Simulation summary

crystal  space group  case  functional  remark  result
o-hafnia  Pca21  Mg substituting for Hf next to Mg substituting for Hf (MgHf–MgHf), charge -1, spin 1/2, about C1 symmetry, nucleus: Mg with 6 O at 2.05 to 2.30 Å, part of the defect, 3.19 Å from the atom with the most spin  HSE06  this charge is never the stable one; the electron may be partly the host's own  magnesium-25 quadrupole coupling constant eQV_zz/h -7.82 MHz; electric field gradient asymmetry parameter 0.58; ∫(ρ↑ − ρ↓) dV over the atom's Voronoi cell 0.009 electrons; p-orbital spin population in the atom's PAW sphere 0.001 electrons; N_d↑ − N_d↓ in the atom's PAW sphere 0.001 electrons
amorphous InGaO_x (In/Ga = 1/1)  -  O atom (bonded to 4 In; 3.12 Å from the defect) at an O vacancy holding one H (charge +1; as H on metal; the missing O was bonded to 2 In and 1 Ga; nearest metals Ga at 1.7 Å, In at 2.2 Å, In at 2.3 Å, In at 3.6 Å and In at 3.7 Å)  HSE06 on r2SCAN geometries  such values missed their lab check; a learned potential made the glass  C_Q(¹⁷O) -1.93 MHz
interstitial Cu atom in the vicinity of the a-Al2O3/a-InGaZnO4 interface  -  1.2 Å into the amorphous InGaZnO4 from interface 1, bonded to 4 O at charge +3, bonded to 3 O at charge +1, Fermi level at the VBM of amorphous InGaZnO4, against fcc Cu  r2SCAN  one site in one model; not checked against measurements  E_f (q = +2) -2.08 eV; E_f (q = +1) -0.97 eV
O/Ru(0001) at θ = 1/4 ML, hcp hollow sites, (2×2)  -  band of the umbrella of CH3 bonded to Pt (the higher in wavenumber of 2 such; one mode per cell) at the reacting site after the step Pt(MeCp)Me3 → C9H15Pt* + H* (Pt(MeCp)Me3 dissociates at a C-H bond of the ring's methyl), 1.0 nm² cell  r2SCAN+rVV10  such values missed their lab check in r2SCAN+rVV10; the product may have lower forms  ν̃_harm 1277 cm⁻¹; harmonic vibrational frequency upon H-to-D isotopic substitution 977 cm⁻¹
α-cristobalite SiO2(101) with a single-silanol density of 4.9 nm⁻²  -  reaction O-BH2* + H2O → O-BH(OH)* + H2 (co-reactant's ligand exchange; following O-H* + BH3 → O-BH2* + H2; the grafted B is bonded to one O of the surface), 1.63 nm² cell  r2SCAN+rVV10  -  saddle-point distance R(B···O) of the bond formed in the reaction 1.53 Å; saddle-point distance R(H···O) of the bond formed in the reaction 1.07 Å; hydrogen-hydrogen distance at the transition state for the bond the reaction forms 1.08 Å; transition-state O-H bond length, shorter of the two bonds broken 1.16 Å; interatomic O-H distance at the TS for the longer of two bonds that break 1.43 Å; saddle-point distance R(B···H) of the bond broken in the reaction 1.33 Å
step HCOOH* → HCO* + OH* on the (111) surface of rhodium precovered with 1.9 (EtCp) per nm²  -  1.57 nm² cell  r2SCAN+rVV10//rev-vdW-DF2  the same calculation in rev-vdW-DF2 missed its lab check on clean surfaces' barriers; any barrier to entering the layer is left out; the slab's lower magnetic state isn't used  transition-state energy referenced to the vapour-phase reactant -0.48 eV
H-terminated Si0.5Ge0.5(100)-(2×1) with one H per dimer atom  -  etch step (*Ge)(*Si)GeH2 → the surface without it + GeH2(g) (GeH2 leaving; once the site has reacted with 1 H2), at the Ge that starts bonded to H at 1.53, H at 1.54, Si at 2.39 and Ge at 2.43 Å, whose 2.39 Å bond breaks, whose 2.43 Å bond breaks, 1.22 nm² cell  r2SCAN+rVV10  one random arrangement of the alloy  ZPE correction to the reaction energy, separated products -0.17 eV
Ge  Fd-3m  ordered alloy with Si on 1 of 16 Ge sites, neutral Ge15Si cell of symmetry R3m, in tension along [111], other stresses relaxed  RPBE  -  true stress in tension at 15% strain 11.2 GPa; true stress in tension at 17.5% strain 11.3 GPa; true stress in tension at 18.8% strain 11.1 GPa; true stress in tension at 20% strain 10.6 GPa
gaseous BBr3(PMe3)  -  name: tribromo(trimethylphosphine)boron  binary-encounter-Bethe (BEB) theory on G0W0 levels//ωB97X-D3(BJ)  not checked against measurements  σ_ion (total, electron impact, 10 eV) 0.291 Å²; σ_ion (total, electron impact, 12 eV) 2.34 Å²; σ_ion (total, electron impact, 15 eV) 6.23 Å²; σ_ion (total, electron impact, 20 eV) 13.1 Å²; σ_ion (total, electron impact, 30 eV) 22.0 Å²; σ_ion (total, electron impact, 50 eV) 28.1 Å²
trigonal yttrium oxyfluoride  -  Se substituting for O (SeO)  r2SCAN  -  shortest Se–Y bond length, q = -1 2.57 Å; selenium displacement from the lattice site in the -1 charge state 0.47 Å; shortest Se–Y bond length, q = -2 2.58 Å; selenium displacement from the lattice site in the -2 charge state 0.48 Å; shortest Se–Y bond length, q = -3 2.59 Å; selenium displacement from the lattice site in the -3 charge state 0.49 Å
the aqueous cleavage of the Ta-O bond of TaO(OH)2-OTaO(OH)2 (a cluster model of Ta2O5) by water  -  3 further explicit waters, in pure water, hydrolysis  r2SCAN-D4/SMD//B3LYP-D4  this method missed its lab check; includes the metal's uptake of water; the metal may hold too few waters; forms with a further bridge, which can be much lower, were left out  ΔG(separated reactants → reactant complex) at 25 °C -94.5 kJ/mol; relative free energy of the transition state with respect to the separated reactants, Ta-O scission and H transfer at 25 °C -39.9 kJ/mol
step SiHCl3* → SiHCl2* + Cl* on Cl-precovered NiSi(111) (Ni/Si termination, 6.9 Cl nm⁻²)  -  1.16 nm² cell  harmonic transition-state theory on RPBE//rev-vdW-DF2  the layer rearranges into a higher form than its reference, and a lower one may exist; the reactant is unbound in this method, so this means little  log10 k_fwd (s⁻¹) at 200 °C -18.6; log10 k_fwd (s⁻¹) at 300 °C -13.4; log10 k_fwd (s⁻¹) at 400 °C -9.7
Ta(NMe2)5 adsorbed on bare TiN(111), ending in Ti  -  coverage 0.68 per nm², reacted: split into TaC8H22N4 (on Ti), 2 × H (on Ti) and C2H6N (on Ti), 1 Ta-N and 2 C-H bonds opened and 1 Ta-H bond formed  vdW-DF2  the same calculation in r2SCAN+rVV10 missed its lab check; other products may be lower  ΔE_ads, reactive, from the gas phase (exothermic < 0) -5.16 eV
interstitial H in amorphous In-Ga-Zn oxide (In:Ga:Zn = 5:1:6)  -  162-atom sample no. 7  HSE06 (relaxed in HSE06) + transition-state theory with r2SCAN prefactors  a learned potential made the glass; the activation energy is too high, to judge by measurements  log D (base 10, D in cm²/s) at 200 °C with E_F pinned at the CBM and trapping in the -1 charge state -13.1
elementary step CH3(ads) → CH2(ads) + H(ads) on CoSi(100) terminated by both Co and Si, at CH3 precoverage of 6.8 nm⁻²  -  1.17 nm² cell  harmonic transition-state theory on optB88-vdW//rev-vdW-DF2  the same calculation in rev-vdW-DF2 missed its lab check on clean surfaces' barriers; the layer rearranges into a higher form than its reference, and a lower one may exist  log10 k_fwd (s⁻¹) at 200 °C 8.8; log10 k_fwd (s⁻¹) at 300 °C 9.6; log10 k_fwd (s⁻¹) at 400 °C 10.1; log10 of the reverse rate constant in s⁻¹ at 300 °C, per site at unit coverages 12.0
HZO  Pc  La substituting for Hf next to a vacant O site (LaHf–VO), polar orthorhombic phase, Hf and Zr in alternate (001) planes, charge 0, spin 1/2, on the O site with 2 Hf and 1 Zr at a mean 2.11 Å, about C1 symmetry, nucleus: La with 7 O at 2.30 to 2.82 Å, part of the defect, 3.7 Å from the atom with the most spin  HSE06  -  ∫(ρ↑ − ρ↓) dV over the atom's Voronoi cell 0.193 electrons; spin-up minus spin-down s occupation in the atom's PAW sphere 0.007 electrons; p-orbital spin population in the atom's PAW sphere 0.018 electrons; N_d↑ − N_d↓ in the atom's PAW sphere 0.040 electrons; f component of the site's PAW-sphere spin magnetisation 0.008 electrons
reaction AlH2(iPr-amd)* → AlH(iPr-amd)* + H* on Co(0001)  -  iPr-amd: N,N'-diisopropylacetamidinate  r2SCAN+rVV10//rev-vdW-DF2  this method puts whole depositions too far uphill; its magnetic state may differ from rev-vdW-DF2's  ΔE_rxn (species adsorbed separately) -0.06 eV
zinc-blende AlAs  F-43m  In migration by the interstitial mechanism, path: the lowest for long-range travel, charge +1  DD-r2SCAN  not checked against measurements  activation barrier for hopping 0.63 eV
(10-10)-oriented GaN whose outermost Ga atoms each carry one NH2 and whose outermost N atoms each carry one H  -  O atom (in CO; bonded to C; accepting an H bond from N) of reacted CO (turned into CH2NO (with NH2 from the slab, on Ga)), coverage 1.01 per nm²  HSE06 ΔSCF on r2SCAN+rVV10 geometries  its lab check passed, but had no case like this; other products may be lower  BE(O 1s) relative to E_vac of the surface prior to adsorption (single-line experimental calibration) 535.36 eV
aluminum (100) surface, bare before adsorption, with 9.4 × 10¹⁴ N atoms/cm² adsorbed  -  1.27 nm² cell  r2SCAN+rVV10  a rebuilt layer, which a real surface needn't reach  average Bader charge on added N atoms coordinated to 3 Al -2.45 e; d_N-Al (avg.), added N bound to 3 Al 1.818 Å
an extra In atom in amorphous Pd80Si20  -  relaxed from the largest voids, mean over sites  r2SCAN  a learned potential made the glass  q_Bader(In) at the lowest-barrier saddle point 0.81 e; Bader volume of In at the transition state of the easiest hop 15.4 Å3; on-site magnetic moment of indium at the saddle point of the lowest-activation-energy hop 0 Bohr magnetons; d_min(In–X), X = any atom, at the lowest-energy-barrier saddle point 2.56 Å
dissociation of adsorbed CH3CH(CH3)NH into adsorbed CH3CH(CH3)N and H on the Co/Si-terminated CoSi2(110) surface  -  -  r2SCAN+rVV10//rev-vdW-DF2  not checked against measurements  ΔE_rxn (species adsorbed separately) 0.03 eV
initially bare rutile SnO2(110), after replacing 1.6 O per nm² by 2 F each  -  1.29 nm² cell  HSE06//r2SCAN+rVV10  sensitive to the slab's thickness  ΔV_vac relative to the unmodified surface, referenced to the bulk-like potential in the slab interior 0.60 eV
copper(I) oxide  Pn-3m  Cl substituting for O (ClO), net spin 1 μB at charge 0 and 0 μB at charge -1, in a metastable form at charge 0  DD-r2SCAN  it has rearranged away from the named sites; one charge is never the lowest (negative U)  E(0/-) - E_VBM 0.77 eV; E_CBM - E(0/-) 1.37 eV